Pd₃Al (I4/mcm, #140), lead atom occupying an aluminum lattice site (Pb_Al), 1 in 8 by TM => near-Fermi-level density of states (DOS, window half-width ≈ 0.4 eV) 0.576 states/eV per atom
ZnCuW2S8 (C2) by BEEF-vdW => near-Fermi-level density of states (DOS, window half-width ≈ 0.4 eV) 0.346 states/eV per atom